First-principles data

mercury dichloride (Pnma); r2SCAN+rVV10; εs: 7.5; vs experiment: static permittivity = 6.52